[r2SCAN+rVV10] bare C54-phase TiSi2(001), tetrakis(dimethylamido)hafnium adsorbed on a full inhibitor layer of (dimethylamino)trimethylsilane (bound by SiMe3(NMe2) → SiC3H9* + C2H6N*; 1.3 per nm²), less one molecule per cell,, lateral cell area: 1.57 nm² (remark: the slab has a lower form): precursor Hf height above the top non-hydrogen atom of the undisturbed layer = -0.8 Å